Computed values

Task: estimate the r2SCAN+rVV10 result for Ge3SeS2 (space group P2_1/m).
Answer: 4s orbital population per Ge atom (occupied states) 1.8, normalized first moment of the occupied Ge 4s projected density of states about the VBM -7.24 eV, 4p orbital population per Ge atom (occupied states) 2.0, 4p orbital population per Se atom (occupied states) 4.3, normalized first moment of the occupied Se 4p projected density of states about the VBM -3.48 eV and 3p orbital population per S atom (occupied states) 4.5

Q: What does r2SCAN give for RuIrZnGe (space group F-43m)?
A: The 4d orbital population per Ru atom (occupied states) is 7.7, the centre of gravity of the occupied Ru 4d states with respect to the Fermi energy is -2.24 eV, the 5d orbital population per Ir atom (occupied states) is 8.3, the centre of gravity of the occupied Ir 5d states with respect to the Fermi energy is -3.03 eV, the 3d orbital population per Zn atom (occupied states) is 9.9 and the centre of gravity of the occupied Zn 3d states with respect to the Fermi energy is -7.37 eV.

Q: What does r2SCAN+U give for ZnCo3(P2O7)2 (space group P2_1/c)?
A: The 3d orbital population per Zn atom (occupied states) is 10, the normalized first moment of the occupied Zn 3d projected density of states about the VBM is -5.29 eV, the 3d orbital population per Co atom (occupied states) is 7.2, the normalized first moment of the occupied Co 3d projected density of states about the VBM is -2.47 eV, the 3p orbital population per P atom (occupied states) is 1.1 and the normalized first moment of the occupied P 3p projected density of states about the VBM is -6.20 eV.

Q: What does r2SCAN+rVV10 give for C12H18N4O (space group P-1)?
A: The 2p orbital population per C atom (occupied states) is 2.8, the normalized first moment of the occupied C 2p projected density of states about the VBM is -4.54 eV, the 1s orbital population per H atom (occupied states) is 0.6, the normalized first moment of the occupied H 1s projected density of states about the VBM is -4.80 eV, the 2p orbital population per O atom (occupied states) is 4.7 and the normalized first moment of the occupied O 2p projected density of states about the VBM is -3.16 eV.

Task: estimate the r2SCAN result for ScMgRh2 (space group P4/mmm).
Answer: 3d orbital population per Sc atom (occupied states) 1.8, centre of gravity of the occupied Sc 3d states with respect to the Fermi energy -2.48 eV, 4d orbital population per Rh atom (occupied states) 8.6 and centre of gravity of the occupied Rh 4d states with respect to the Fermi energy -2.22 eV

Task: estimate the r2SCAN result for BaAcAg4 (space group P6/mmm).
Answer: 5p orbital population per Ba atom (occupied states) 6.0, centre of gravity of the occupied Ba 5p states with respect to the Fermi energy -14.28 eV, 6d orbital population per Ac atom (occupied states) 2.4, centre of gravity of the occupied Ac 6d states with respect to the Fermi energy -2.37 eV, 5f orbital population per Ac atom (occupied states) 0.4 and centre of gravity of the occupied Ac 5f states with respect to the Fermi energy -2.54 eV

Q: What does r2SCAN+rVV10 give for C2HO2Cl3 (space group P2_1/c)?
A: The 2p orbital population per C atom (occupied states) is 2.0, the normalized first moment of the occupied C 2p projected density of states about the VBM is -5.81 eV, the 1s orbital population per H atom (occupied states) is 0.4, the normalized first moment of the occupied H 1s projected density of states about the VBM is -8.17 eV, the 2p orbital population per O atom (occupied states) is 4.7 and the normalized first moment of the occupied O 2p projected density of states about the VBM is -3.59 eV.

Q: What does r2SCAN+rVV10 give for NaSrBiBr6 (space group P-31c)?
A: The 6s orbital population per Bi atom (occupied states) is 2.0, the normalized first moment of the occupied Bi 6s projected density of states about the VBM is -9.10 eV, the 6p orbital population per Bi atom (occupied states) is 2.0, the 4p orbital population per Br atom (occupied states) is 5.6 and the normalized first moment of the occupied Br 4p projected density of states about the VBM is -1.18 eV.